Crystal, Case, Method, Remark, Result
otherwise H-covered Si(001)-2×1 with rebonded SB steps, "reaction Sb(CH3)3(g) → Sb(CH3)2* + CH3* (dissociative adsorption) at two neighbouring rebonded atoms at a step's foot (bare Si and bare Si), 4.73 nm² cell", transition-state theory on r2SCAN+rVV10, this method missed its lab check on barriers, "log10 of the rate of crossing the barrier in s⁻¹ (from the gas at 1 Torr, per free site, 400 °C) 1.4; log10 of the rate of crossing the barrier in s⁻¹ (from the gas at 1 Torr, per free site, 600 °C) 1.3; log10 of the rate of crossing the barrier in s⁻¹ (from the gas at 1 Torr, per free site, 800 °C) 1.3; log10 of the rate of crossing the barrier in s⁻¹ (from the gas at 1 Torr, per free site, 1000 °C) 1.3; log10 of the rate constant of crossing the barrier in s⁻¹ (from the adsorbed state, 400 °C) 2.9; log10 of the rate constant of crossing the barrier in s⁻¹ (from the adsorbed state, 600 °C) 5.1"
"SiO2(101) (α-cristobalite, 4.9 F/nm²)", "etch step (*O)SiF3 + FNO(g) → *ONO + SiF4(g) (FNO breaking the last Si-O back bond; once the site has reacted with 2 HF), periodic slab with a lateral area of 1.63 nm²", transition-state theory on HSE06-D3(BJ)//r2SCAN+rVV10 with a CCSD(T) cluster correction, r2SCAN+rVV10 missed its lab check on barriers; a lower path may exist, "log10 of the rate of crossing the barrier in s⁻¹ (from the gas at 1 Torr, per free site, 25 °C) -5.9; log10 of the rate of crossing the barrier in s⁻¹ (from the gas at 1 Torr, per free site, 250 °C) -3.2; log10 of the rate of crossing the barrier in s⁻¹ (from the gas at 1 Torr, per free site, 600 °C) -1.6; log10 of the rate constant of crossing the barrier in s⁻¹ (from the adsorbed state, 25 °C) -1.6; log10 of the rate constant of crossing the barrier in s⁻¹ (from the adsorbed state, 250 °C) 3.7; log10 of the rate constant of crossing the barrier in s⁻¹ (from the adsorbed state, 600 °C) 6.6"